DFT results

Q: What does PBEsol ΔSCF on HSE06 geometries give for an O atom (bonded to 3 Si at 1.72 to 1.84 Å; 4.8 Å from the defect's centre; 5.9 Å into the amorphous SiO2 from the other interface) at an O vacancy (charge +2; 4.6 Å into the amorphous SiO2 from the interface) in a stack of 4H-SiC(1-100) with an overlayer of SiO2 (remark: atoms' shifts narrowly missed their lab check; one small model of the interface; atoms move off their sites)?
A: The ΔEB^final(O 1s), screening term only, vs. the same atom without the defect is -0.41 eV.

Q: What does PBEsol ΔSCF on HSE06 geometries give for an O atom (bonded to 4 Al at 1.81 to 2.13 Å; 2.3 Å from the defect's centre; 5.0 Å into the amorphous Al2O3 from the interface at the Si face (0001) of 4H-SiC) at an O vacancy (charge 0; 5.3 Å into the amorphous Al2O3 from the interface at the C face (000-1) of 4H-SiC) in a stack of 4H-SiC(0001) with an overlayer of Al2O3 (remark: atoms' shifts narrowly missed their lab check; one small model of the interface)?
A: The ΔEB^final(O 1s), screening term only, vs. the same atom without the defect is -0.22 eV.